Q: What does r2SCAN give for h-TbInO3?
A: The electrons per atom (filled shells, Tb 5d) is 1.2, the band centre from the valence band top (filled shells, Tb 5d) is -2.06 eV, the electrons per atom (filled shells, In 5s) is 0.6, the band centre from the valence band top (filled shells, In 5s) is -4.64 eV, the electrons per atom (filled shells, In 5p) is 0.7 and the band centre from the valence band top (filled shells, In 5p) is -2.80 eV.

Q: What does r2SCAN+rVV10 give for C9H17NO2 (P-1)?
A: The electrons per atom (filled shells, C 2p) is 2.9, the band centre from the valence band top (filled shells, C 2p) is -4.31 eV, the electrons per atom (filled shells, H 1s) is 0.7, the band centre from the valence band top (filled shells, H 1s) is -4.83 eV, the electrons per atom (filled shells, O 2p) is 4.7 and the band centre from the valence band top (filled shells, O 2p) is -2.35 eV.

Q: What does r2SCAN give for CaBi3O(PO4)3 (P2_1/m)?
A: The electrons per atom (filled shells, O 2p) is 5.1 and the band centre from the valence band top (filled shells, O 2p) is -3.64 eV.

Task: estimate the r2SCAN result for RhCuSn4 (I4/mcm).
Answer: electrons per atom (filled shells, Sn 5p) 2.6 and band centre from the Fermi level (filled shells, Sn 5p) -3.93 eV

Q: What does r2SCAN give for La12Fe2In3 (I4/mmm)?
A: The electrons per atom (filled shells, In 5s) is 1.2, the band centre from the Fermi level (filled shells, In 5s) is -5.29 eV, the electrons per atom (filled shells, In 5p) is 2.2 and the band centre from the Fermi level (filled shells, In 5p) is -1.27 eV.

Task: estimate the r2SCAN+rVV10 result for Ba3Sr2Sb3 (P63/mcm).
Answer: electrons per atom (filled shells, Ba 5p) 6.0, band centre from the valence band top (filled shells, Ba 5p) -13.97 eV, electrons per atom (filled shells, Sb 5s) 1.8, band centre from the valence band top (filled shells, Sb 5s) -8.57 eV, electrons per atom (filled shells, Sb 5p) 4.9 and band centre from the valence band top (filled shells, Sb 5p) -1.77 eV

Q: What does r2SCAN give for K4Al2Nb11O20F (I4/mmm)?
A: The electrons per atom (filled shells, K 3p) is 6.0, the band centre from the valence band top (filled shells, K 3p) is -14.27 eV, the electrons per atom (filled shells, Al 3p) is 0.6, the band centre from the valence band top (filled shells, Al 3p) is -6.30 eV, the electrons per atom (filled shells, Nb 4d) is 3.3 and the band centre from the valence band top (filled shells, Nb 4d) is -3.25 eV.

Q: What does r2SCAN give for La2Ni4Sb3As (P-4m2)?
A: The electrons per atom (filled shells, Sb 5s) is 1.5, the band centre from the Fermi level (filled shells, Sb 5s) is -10.10 eV, the electrons per atom (filled shells, Sb 5p) is 3.6, the band centre from the Fermi level (filled shells, Sb 5p) is -3.69 eV, the electrons per atom (filled shells, As 4s) is 1.7 and the band centre from the Fermi level (filled shells, As 4s) is -11.40 eV.

Q: What does r2SCAN+U give for CeNbO4 (C2/c)?
A: The electrons per atom (filled shells, Ce 5d) is 1.1, the band centre from the valence band top (filled shells, Ce 5d) is -5.53 eV, the electrons per atom (filled shells, Ce 4f) is 1.2, the band centre from the valence band top (filled shells, Ce 4f) is -0.42 eV, the electrons per atom (filled shells, Nb 4d) is 2.6 and the band centre from the valence band top (filled shells, Nb 4d) is -6.07 eV.

Task: estimate the r2SCAN result for NbW5Mo4 (P4/mmm).
Answer: electrons per atom (filled shells, Nb 4d) 4.2, band centre from the Fermi level (filled shells, Nb 4d) -2.56 eV, electrons per atom (filled shells, W 5d) 4.8, band centre from the Fermi level (filled shells, W 5d) -2.94 eV, electrons per atom (filled shells, Mo 4d) 5.2 and band centre from the Fermi level (filled shells, Mo 4d) -3.05 eV

Task: estimate the r2SCAN result for Ag2UO2(PO4)2 (C2/m).
Answer: electrons per atom (filled shells, Ag 4d) 9.4, band centre from the valence band top (filled shells, Ag 4d) -2.86 eV, electrons per atom (filled shells, U 6d) 1.6, band centre from the valence band top (filled shells, U 6d) -4.01 eV, electrons per atom (filled shells, U 5f) 2.5 and band centre from the valence band top (filled shells, U 5f) -2.21 eV

Q: What does r2SCAN+U+rVV10 give for Tl2CrUCl8 (P-1)?
A: The electrons per atom (filled shells, U 5f) is 2.8, the band centre from the valence band top (filled shells, U 5f) is -0.97 eV, the electrons per atom (filled shells, Cl 3p) is 5.4 and the band centre from the valence band top (filled shells, Cl 3p) is -3.23 eV.

Task: estimate the r2SCAN+rVV10 result for Ba2CuAsP (Pmmn).
Answer: electrons per atom (filled shells, Ba 5p) 6.0, band centre from the Fermi level (filled shells, Ba 5p) -13.11 eV, electrons per atom (filled shells, Cu 3d) 9.7, band centre from the Fermi level (filled shells, Cu 3d) -2.82 eV, electrons per atom (filled shells, As 4s) 1.8 and band centre from the Fermi level (filled shells, As 4s) -9.64 eV

Q: What does r2SCAN give for Ca6Ag5Sb (Immm)?
A: The electrons per atom (filled shells, Ag 4d) is 9.9, the band centre from the Fermi level (filled shells, Ag 4d) is -4.98 eV, the electrons per atom (filled shells, Sb 5s) is 1.8, the band centre from the Fermi level (filled shells, Sb 5s) is -9.54 eV, the electrons per atom (filled shells, Sb 5p) is 4.9 and the band centre from the Fermi level (filled shells, Sb 5p) is -2.49 eV.

Q: What does r2SCAN give for Zr2Al (I4/mcm)?
A: The electrons per atom (filled shells, Zr 4d) is 3.0, the band centre from the Fermi level (filled shells, Zr 4d) is -1.00 eV, the electrons per atom (filled shells, Al 3p) is 2.4 and the band centre from the Fermi level (filled shells, Al 3p) is -1.89 eV.

Q: What does r2SCAN give for Sc3ZnGa3Ge2 (P-62m)?
A: The electrons per atom (filled shells, Sc 3d) is 2.0, the band centre from the Fermi level (filled shells, Sc 3d) is -2.21 eV, the electrons per atom (filled shells, Zn 3d) is 9.9, the band centre from the Fermi level (filled shells, Zn 3d) is -8.31 eV, the electrons per atom (filled shells, Ga 4s) is 1.2 and the band centre from the Fermi level (filled shells, Ga 4s) is -7.02 eV.